GFN1-xTB (tight binding) predicts that ordered AlP0.5As0.5 [R3m, No. 160] ((11-20) in-plane biaxial strain of +0.75%) has a V/N of 21.7 A^3/atom.